## an In vacancy near the interface of Al2O3 on cation-terminated In0.5Ga0.5As(001), 0.3 Å into the In0.5Ga0.5As from interface 2, the lower cation-terminated (001) face of In0.5Ga0.5As against Al2O3, at a site bonded to 2 As + 3 O, Fermi level at the VBM of In0.5Ga0.5As, against tetragonal In
r²SCAN results
remark: one site in one model; includes a wider rearrangement of the stack; not checked against measurements
E^f (q = +2): 3.54 eV
E^f (q = -2): 4.05 eV
E^f (q = -3): 4.62 eV

## O interstitial near the interfaces of a HfO2/SiO2/Si(110) gate stack, 0.4 Å into the Si from interface 1, the upper (110) face of Si against SiO2, bonded to 2 Si at charge 0, bonded to 2 Si at charge -2, Fermi level at the VBM of Si, against O2 molecules
HSE results
remark: one site in one model; not checked against measurements
E^f (q = 0): -3.66 eV

## interstitial C near the interface of Al2O3 on 4H-SiC(0001), 1.7 Å into the amorphous Al2O3 from interface 2, the C face, (000-1), of 4H-SiC against Al2O3, bonded to 1 Al + 2 O at charge 0, bonded to 2 Al + 1 O at charge -4, Fermi level at the VBM of 4H-SiC, against graphite
HISS results
remark: one site in one model; includes a wider rearrangement of the stack; involves a charge that breaks a bond of the interface's own; the defect moves or rebonds away from this site; not converged with the cell's size; not checked against measurements
E^f (q = -2): 5.31 eV
E^f (q = -3): 9.03 eV
E^f (q = -4): 11.28 eV

## Al(C2H5)Cl adsorbed on Al/Cu-terminated η2-CuAl (001) (b < c < a axis convention)
rev-vdW-DF2 results
remark: this method missed its lab check
ΔEf [Al(s), CH4(g), HCl(g), H2(g) reference]: -0.89 eV

## SiHCl2 on the Si-terminated (111) facet of TiSi2 (C54 structure) after preadsorption of 1.7 C6H6 per nm², surface cell area 1.82 nm²
rev-vdW-DF2 results
remark: this method missed its lab check on clean surfaces
formation energy referenced to gas-phase HCl, SiH4 and H2: -2.55 eV

## Ru(C2H5)Cl3 adsorbed on Al/Ru-terminated RuAl(110)
optB88-vdW//rev-vdW-DF2 results
remark: the same calculation in rev-vdW-DF2 missed its lab check
ΔEf [Ru(s), CH4(g), HCl(g), H2(g) reference]: -1.99 eV

## Ni2Al3 (P-3m1, no. 164), neutral nickel vacancy defect, Δμi ≤ 0 and vacancy E_f ≥ 0 as the only bounds on the rich limits, no limits from other compounds
optB86b-vdW on r2SCAN geometries results
remark: not checked against measurements
defect formation energy (Ni-rich): 1.96 eV
defect formation energy (Al-rich): 0.42 eV

## P vacancy near the interface between HfO2 and In-terminated InP(001), 8.0 Å into the InP from interface 1, the upper cation-terminated (001) face of InP against HfO2, at a site bonded to 4 In, Fermi level at the VBM of InP, against black P
HSE results
remark: one site in one model; not checked against measurements
E^f (q = 0): 2.94 eV
E^f (q = -1): 3.88 eV

## Hf(CH3OH)(MeCp)2(NH2) adsorbed on Hf/N-terminated HfN(100)
RPBE//rev-vdW-DF2 results
remark: the same calculation in rev-vdW-DF2 missed its lab check; some starts fell apart, so it may be short-lived
E_f [Hf(s)/CH4(g)/H2O(g)/NH3(g)/H2(g) references]: 14.19 eV

## oxygen vacancy (V_O) close to the interface between amorphous La2O3 and amorphous HfO2, interface 2, depth 4.1 Å into a-HfO2, first shell of 3 Hf, Fermi energy at the a-La2O3 VBM, molecular O2 as reference
HISS results
remark: one site in one model; not checked against measurements
E^f (q = +1): 3.18 eV
E^f (q = 0): 6.84 eV
E^f (q = -1): 11.67 eV
E^f (q = -2): 16.44 eV

## Rh(100) with adsorbed cyclo-CH(O)CH2CH2CHCHCH2CH2CH
RPBE//rev-vdW-DF2 results
remark: the same calculation in rev-vdW-DF2 missed its lab check
formation energy referenced to gas-phase H2O, CH4 and H2: 10.07 eV

## a-In-Ga-Zn-O (In:Ga:Zn = 5:1:3) containing an O_i defect, where the defect of charge 0 is a peroxide species, first O coordinated to Zn at 1.97 Å and In at 2.35 Å, second to In at 2.11 and 2.16 Å, EF at the bottom of the conduction band, with respect to 1/2 O2
r²SCAN results
remark: a learned potential made the glass; not checked against measurements, and a related check on crystals missed; one site in one model
defect formation energy E^f[X^q] for q = -2: -0.13 eV

## a-In-Ga-Zn-O (In:Ga:Zn = 1:4:1) containing an O_i defect, site that relaxes to a peroxide ion in charge state 0, with one O bonded to Ga at 1.94 Å and In at 2.22 Å and the second O to two Ga at 1.93 and 2.27 Å, EF = E_CBM, μ referenced to ½O2
HSE results
remark: a learned potential made the glass; not checked against measurements, and a related check on crystals missed; one site in one model
defect formation energy E^f[X^q] for q = 0: 1.27 eV
defect formation energy E^f[X^q] for q = -2: -2.10 eV

## Al(N(CH3)2)(hfac) adsorbed on Al/Cu-terminated θ-CuAl2(101), hfac: hexafluoroacetylacetonate
r2SCAN+rVV10//rev-vdW-DF2 results
remark: the same calculation in rev-vdW-DF2 missed its lab check
energy of formation with respect to Al(s), CH4(g), NH3(g), H2O(g), HF(g) and H2(g): 7.93 eV

## Pt(CH2)(CH3)2Cp adsorbed on Pt(111)
r2SCAN+rVV10//rev-vdW-DF2 results
remark: the same calculation in rev-vdW-DF2 missed its lab check; an adsorbate's ring lies on the surface, and has nearly left its metal; some starts fell apart, so it may be short-lived
ΔEf (vs. Pt(s), CH4(g), H2(g)): 7.27 eV

## near-interface H interstitial in the o-Hf0.5Zr0.5O2(100)/a-SiO2 stack, 6.2 Å into the orthorhombic Hf0.5Zr0.5O2 from interface 2, bonded to 1 O at charge +1, bonded to 1 Hf + 1 Zr at charge -1, Fermi level at the VBM of orthorhombic Hf0.5Zr0.5O2, against H2 molecules
HSE results
remark: one site in one model; not checked against measurements
E^f (q = -1): 5.02 eV

## cyclo[CH(SiCl)CHCHCHCH] adsorbed on Si-terminated HfSi(210) (axes b < c < a)
rev-vdW-DF2 results
remark: this method missed its lab check
formation energy relative to HCl(g), SiH4(g), CH4(g) and H2(g): 3.32 eV

## niobium disilicide (NbSi2) (P6_222, no. 180), neutral silicon vacancy defect
PBEsol on r2SCAN geometries results
remark: not checked against measurements
E_form vs. elemental bulk Si: 2.77 eV

## O_i near the a-HfO2/a-InGa3Zn2O8 interface, 0.1 Å into the amorphous HfO2 from interface 2, bonded to 1 In + 2 O at charge +2, bonded to 2 Ga + 1 In + 1 Zn at charge -2, Fermi level at the VBM of amorphous InGa3Zn2O8, against O2 molecules
r²SCAN results
remark: one site in one model; its depth differs with its charge; not checked against measurements
E^f (q = +2): 0.74 eV

## SiHI2 on the Co/Si-terminated (100) surface of CoSi at an initial I coverage of 5.1 atoms nm⁻², surface cell area 1.17 nm²
rev-vdW-DF2 results
remark: this method missed its lab check on clean surfaces; the layer rearranges into a higher form than its reference, and a lower one may exist; the search may have missed a lower arrangement of the layer
formation energy referenced to gas-phase HI, SiH4 and H2: -1.44 eV
adsorption energy difference from the bare surface (positive if weaker): 2.41 eV

## Mo(NH3)P(PF3)3 adsorbate on the mixed molybdenum/nitrogen termination of beta-Mo2N(001)
rev-vdW-DF2 results
remark: this method missed its lab check; some starts fell apart, so it may be short-lived
E_f [Mo(s)/HF(g)/PH3(g)/NH3(g)/H2(g) references]: -10.06 eV

## CH2CHCH2-precovered Ru(0001) (2.9 CH2CHCH2 per nm²) with adsorbed CH2, surface cell area 1.02 nm²
optB88-vdW//rev-vdW-DF2 results
remark: the same calculation in rev-vdW-DF2 missed its lab check on clean surfaces
ΔE_form (ref. CH4(g) and H2(g)): 0.62 eV
adsorption energy difference from the bare surface (positive if weaker): 0.12 eV

## cyclo[C(CH2CH3)(SiH)CHCHCHCH](ads) on CoSi2(110), Co/Si-terminated
rev-vdW-DF2 results
remark: this method missed its lab check
formation energy referenced to gas-phase CH4, SiH4 and H2: 5.64 eV

## O interstitial in an amorphous In-Ga mixed oxide (In:Ga = 3:1 by moles of metal), site hosting a peroxo group at defect charge 0, one O neighboring Ga at 2.07 Å and In at 2.25 and 2.61 Å, its partner In at 2.05 and 2.19 Å, Fermi level at the bottom of the conduction band, with respect to 1/2 O2
HSE06 (relaxed in HSE06) results
remark: a learned potential made the glass; not checked against measurements, and a related check on crystals missed; one site in one model; a lower form of another sort isn't counted
defect formation energy E^f[X^q] for q = -1: 0.69 eV

## adsorbed SiH3SiH2SiH2 on the Ni-terminated δ-phase Ni2Si(100) slab (lattice parameters b < a < c) with a preadsorbed Cl coverage of 5.7 nm⁻², surface cell area 1.05 nm²
RPBE//rev-vdW-DF2 results
remark: the same calculation in rev-vdW-DF2 missed its lab check on clean surfaces; an adsorbate has partly split
ΔE_form (ref. SiH4(g) and H2(g)): -0.13 eV
adsorption energy difference from the bare surface (positive if weaker): 2.36 eV

## Ga_Al defect near the interface between amorphous Al2O3 and the amorphous InGaZnO4 beneath it, 4.9 Å into the amorphous Al2O3 from interface 2, at a site bonded to 5 O, Fermi level at the VBM of amorphous InGaZnO4, against α-Ga and fcc Al
HSE results
remark: one site in one model; a hybrid's energy for a metal is a doubtful reference; not checked against measurements
E^f (q = 0): 2.97 eV

## B on Si's site near the interface of SiO2 on Si(001) (model 3), 1.5 Å into the amorphous SiO2 from interface 2, at a site bonded to 4 O, Fermi level at the VBM of Si, against α-rhombohedral B and Si
HISS results
remark: one site in one model; not checked against measurements
E^f (q = -1): 3.34 eV

## atomic H adsorbed on Al/Ni-terminated NiAl(110) precovered with 5.3 Al(CH3) per nm², surface cell area 0.94 nm²
rev-vdW-DF2 results
remark: this method missed its lab check on clean surfaces
ΔE_form, H2(g) reference: -0.18 eV
adsorption energy difference from the bare surface (positive if weaker): 0.12 eV

## OH* on Br-precovered Mo(321), 6.3 Br nm⁻², surface cell area 1.11 nm²
optB88-vdW//rev-vdW-DF2 results
remark: the same calculation in rev-vdW-DF2 missed its lab check on clean surfaces
ΔE_form (ref. H2O(g) and H2(g)): -1.37 eV
adsorption energy difference from the bare surface (positive if weaker): 0.49 eV

## Mo((CH3)3CN)2 surface species on the Si-terminated (110) face of Mo5Si3
optB88-vdW//rev-vdW-DF2 results
remark: the same calculation in rev-vdW-DF2 missed its lab check
ΔEf [Mo(s), CH4(g), NH3(g), H2(g) reference]: 4.06 eV

## O_i near the a-HfO2/a-In2O3 interface, a-In2O3, 2.3 Å from interface 2, neighbours 1 In + 1 O at q = +2, 3 In at q = -2, EF = VBM of a-In2O3, μ from the O2 molecule
HISS results
remark: one site in one model; not converged with the cell's size; not checked against measurements
E^f (q = +2): -2.34 eV
E^f (q = +1): -0.79 eV

## H* on Si-terminated MnP-type RhSi(011), axes b < a < c, pre-covered by 20.2 Rh/nm², surface cell area 1.58 nm²
rev-vdW-DF2 results
remark: this method missed its lab check on clean surfaces
ΔE_form, H2(g) reference: -0.54 eV
adsorption energy difference from the bare surface (positive if weaker): -0.26 eV